CsLiBr2 in P4/nmm by r2SCAN+rVV10 => rms displacement along one axis at 0 K (Cs) 0.051 Å, rms displacement along one axis at 0 K (Li) 0.103 Å, rms displacement along one axis at 0 K (Br) 0.057 Å
LiInMo2O8 in C2/c by r²SCAN => rms displacement along one axis at 0 K (Li) 0.096 Å, rms displacement along one axis at 0 K (In) 0.033 Å, rms displacement along one axis at 0 K (Mo) 0.033 Å, rms displacement along one axis at 0 K (O) 0.057 Å
half-Heusler CaAuBi by r2SCAN+rVV10 => rms displacement along one axis at 0 K (Ca) 0.052 Å, rms displacement along one axis at 0 K (Au) 0.038 Å, rms displacement along one axis at 0 K (Bi) 0.033 Å
MAB phase Mn$_{2}$AlB$_{2}$ by r²SCAN => rms displacement along one axis at 0 K (Mn) 0.037 Å, rms displacement along one axis at 0 K (Al) 0.047 Å, rms displacement along one axis at 0 K (B) 0.054 Å
V$_{4}$AlC$_{3}$ MAX phase by r²SCAN => rms displacement along one axis at 0 K (V) 0.035 Å, rms displacement along one axis at 0 K (Al) 0.050 Å, rms displacement along one axis at 0 K (C) 0.049 Å
Tl2PbZrS4 in C2/c by r2SCAN+rVV10 => rms displacement along one axis at 0 K (Tl) 0.045 Å, rms displacement along one axis at 0 K (Pb) 0.040 Å, rms displacement along one axis at 0 K (Zr) 0.041 Å, rms displacement along one axis at 0 K (S) 0.055 Å
NaBaP3O9 in P212121 by r²SCAN => rms displacement along one axis at 0 K (Na) 0.069 Å, rms displacement along one axis at 0 K (Ba) 0.039 Å, rms displacement along one axis at 0 K (P) 0.045 Å, rms displacement along one axis at 0 K (O) 0.062 Å
beta-WSi$_{2}$ by r²SCAN => rms displacement along one axis at 0 K (W) 0.025 Å, rms displacement along one axis at 0 K (Si) 0.044 Å
orthorhombic Ru$_{2}$Ge$_{3}$ by r²SCAN => rms displacement along one axis at 0 K (Ru) 0.031 Å, rms displacement along one axis at 0 K (Ge) 0.039 Å
Sr2Mn(BO3)2 in C2/m by r2SCAN+U => rms displacement along one axis at 0 K (Sr) 0.040 Å, rms displacement along one axis at 0 K (Mn) 0.043 Å, rms displacement along one axis at 0 K (B) 0.052 Å, rms displacement along one axis at 0 K (O) 0.059 Å
DyPtSb in F-43m by r²SCAN => rms displacement along one axis at 0 K (Dy) 0.031 Å, rms displacement along one axis at 0 K (Pt) 0.032 Å, rms displacement along one axis at 0 K (Sb) 0.034 Å
BiMgRuO$_{6}$ in P-31c, No. 163 by r²SCAN => rms displacement along one axis at 0 K (Bi) 0.030 Å, rms displacement along one axis at 0 K (Mg) 0.055 Å, rms displacement along one axis at 0 K (Ru) 0.031 Å, rms displacement along one axis at 0 K (O) 0.055 Å